Calculated properties

At the r2SCAN+rVV10 level, 1L SnSiSSe (SnS-type, top Si/S, bottom Sn/Se) (clamped-lattice coherent switching, path coordinate s taken over all atoms) (remark: not checked against measurements; the gap closes away from the polar form, so it's sensitive to the k-mesh) shows an energy at reaction coordinate s = 0.29 Å with respect to the initial structure of 159.7 meV per 4-atom cell, an energy at reaction coordinate s = 0.61 Å with respect to the initial structure of 296.3 meV per 4-atom cell, an energy at reaction coordinate s = 0.91 Å with respect to the initial structure of 256.8 meV per 4-atom cell, an energy at reaction coordinate s = 1.22 Å with respect to the initial structure of 420.4 meV per 4-atom cell, an energy at reaction coordinate s = 1.58 Å with respect to the initial structure of 635.0 meV per 4-atom cell and an energy at reaction coordinate s = 1.94 Å with respect to the initial structure of 911.4 meV per 4-atom cell.